r²SCAN predicts that an Au-for-Pt substitution (AuPt) in hexagonal lutetium platinum arsenide LuPtAs in P63/mmc (1 in 12) has a mean density of states in a window of roughly ±0.4 eV centred on EF of 0.228 states/eV per atom.